DFT results

1T-SiTe2 in P-3m1, Re substituting for Si, 1 in 9 by rev-vdW-DF2 (remark: doubtful: it relaxed to a cell whose proportions differ from the given one's by over 8%) -> mean density of states in a window of roughly ±0.4 eV centred on E$_{F}$ 0.560 states/eV per atom
HfCuGa in P-62m by WC (remark: doubtful: it includes the strain energy of another functional's geometry) -> formation energy -0.41 eV per atom
Mg$_{3}$Y$_{3}$CuSi$_{2}$ in P$\bar{6}$2m, Hf-for-Y substitution, 1 in 9 by HISS -> mean density of states in a window of roughly ±0.4 eV centred on E$_{F}$ 0.302 states/eV per atom
SrTiF6 in Fm-3m, In substituting for Ti, 1 in 4 by r²SCAN -> net spin magnetic moment per cell 0.997 Bohr magnetons, maximum local spin moment 0.114 Bohr magnetons
CaRuIrSi$_{2}$ in I$\bar{4}$m2, (1 0 0) facet, 6.2 Å film by HSE -> mean density of states in a window of roughly ±0.2 eV centred on E$_{F}$ 0.350 states/eV per atom
MnHfAs$_{2}$O$_{8}$ in I$\bar{4}$m2, neutral Mn-on-As antisite (site 2 of 2), 36-atom cell, from the pure elements by GGA-PBEsol (remark: not the ground state) -> ΔE$_{f}$ -0.44 eV
ordered ZrS$_{0.4}$Se$_{1.6}$ in C2/m by PBEsol0 -> calculated width of the largest electronic gap close to E$_{F}$ 1.673 eV, calculated occupied-unoccupied gap 1.673 eV
NbPdSi in Pnma, (1 1 0) facet, 4.9 Å film by r²SCAN+rVV10 -> mean density of states in a window of roughly ±0.2 eV centred on E$_{F}$ 0.641 states/eV per atom
barium triselenide in Cmcm, (0 0 1) facet, 5.8 Å film by HSE -> VBM depth below vacuum 5.33 eV
CsMg$_{4}$PAs$_{2}$ in P4/mmm, neutral Cs self-interstitial, 32-atom cell, from the pure elements by SCAN+rVV10 (remark: doubtful: it includes the strain energy of another functional's geometry) -> ΔE$_{f}$ 3.33 eV
baddeleyite titanium dioxide, Te-for-Ti substitution, 1 in 16 by GGA-PBEsol (remark: doubtful: two programs disagree under PBEsol) -> substitutional energy 7.26 eV
PuPt in Cmcm, (001) surface, 12.7 Å film by GGA-PBEsol -> mean density of states in a window of roughly ±0.2 eV centred on E$_{F}$ 4.081 states/eV per atom, spin polarisation in the vicinity of the Fermi level 88.19 %, maximum local spin moment 5.023 Bohr magnetons
ordered GaSe$_{0.5}$S$_{0.5}$ in Imm2, atomically thin sheet, 1 layer by r²SCAN -> VBM depth below vacuum 6.23 eV
ordered Hg$_{0.75}$Zn$_{0.25}$Se$_{0.5}$Te$_{0.5}$ in Pm, neutral missing Hg atom (site 1 of 3), 32-atom cell, from the pure elements by vdW-DF3-opt2 -> ΔE$_{f}$ 0.73 eV
Li$_{2}$CrF$_{6}$ in P4$_{2}$/mnm, neutral missing Cr atom, 36-atom cell, from the pure elements by r²SCAN (remark: doubtful: it includes the strain energy of another functional's geometry) -> ΔE$_{f}$ 17.17 eV
Ca$_{2}$Ti$_{2}$SnO$_{8}$ in C2/m, (1 1 0) facet, 5.3 Å film by GGA-PBEsol -> calculated energy band gap 3.23 eV
Zn$_{2}$InPN$_{4}$ in Pmn2$_{1}$, Zr-for-In substitution, 1 in 4 by MACE-MPA-0 (machine-learned potential) -> substitutional energy -2.81 eV
zinc aluminate spinel, Ag-for-Al substitution, 1 in 8 by r²SCAN -> net spin magnetic moment per cell 2 Bohr magnetons, maximum local spin moment 0.771 Bohr magnetons
Ca$_{2}$Rh$_{2}$As in P$\bar{1}$, P-for-As substitution, 1 in 6 by r²SCAN -> lattice constant a 5.616 angstrom, lattice parameter b 5.616 angstrom, unit cell dimension c 7.530 angstrom, average distance from the dopant site to its 4 nearest neighbors 2.317 angstrom, relative change in volume per atom -0.508 %
Hf$_{2}$Mo$_{2}$C$_{3}$ in C2/m by r²SCAN -> formation energy -0.68 eV per atom
Ba$_{4}$SrPbCa$_{2}$Se$_{6}$S$_{2}$ in P1 by GGA-PBEsol -> average electron effective mass 0.43 m_0
PtAg2 in P2/m by EAM (force field) -> atomic volume 15.8 Å3/atom
Sn$_{2}$Pt$_{3}$S$_{3}$Se$_{7}$ in P3m1, neutral missing Se atom (site 3 of 7), 45-atom cell, from the pure elements by optB88-vdW (remark: doubtful: it includes the strain energy of another functional's geometry) -> ΔE$_{f}$ 0.82 eV
SrMgPdGe2 in I-4m2, Ag substituting for Pd, 1 in 5 by r²SCAN -> mean density of states in a window of roughly ±0.4 eV centred on E$_{F}$ 0.298 states/eV per atom
HfTi$_{5}$Ga$_{6}$ in Immm, neutral Ti-on-Ga antisite (next to 4 Ga, 1 Hf and 7 Ti), 36-atom cell by r²SCAN -> mean outward displacement of first-shell atoms from the defect site -0.015 angstrom, maximum change in position of a host atom 0.052 angstrom
Mg15Mn in P-6m2, neutral Mg vacancy (site 2 of 5), 48-atom cell by r²SCAN -> mean density of states in a window of roughly ±0.4 eV centred on E$_{F}$ 0.376 states/eV per atom, spin polarisation in the vicinity of the Fermi level -14.30 %, net spin magnetic moment per cell 12.12 Bohr magnetons, maximum local spin moment 4.096 Bohr magnetons
SrNiGa$_{3}$ in I4mm, (1 0 0) facet, 4.3 Å film by r²SCAN+rVV10 -> mean density of states in a window of roughly ±0.2 eV centred on E$_{F}$ 0.660 states/eV per atom
CaMnF6 in C2/m, (010) surface, 11.4 Å film by r²SCAN -> surface energy σ 0.62 J m-2
BaRu$_{2}$Ge$_{2}$ in Fddd, (0 1 0) facet, 15.7 Å film by HSE -> work function 3.82 eV
Ta$_{2}$Rh$_{3}$ in Fdd2, (0 1 0) facet, 13.1 Å film by HSE (remark: doubtful: it includes the strain energy of another functional's geometry) -> surface energy σ 2.94 J m-2
Zn6SSe5 in R3, Cd substituting for Zn (site 4 of 4), 1 in 24 by DD-RSH-CAM -> calculated width of the largest electronic gap close to E$_{F}$ 3.115 eV, calculated occupied-unoccupied gap 3.115 eV
Hf$_{2}$Zr$_{2}$VN$_{5}$ in C2/m, (1 0 0) facet, 13.7 Å film by HSE -> calculated energy band gap 0.00 eV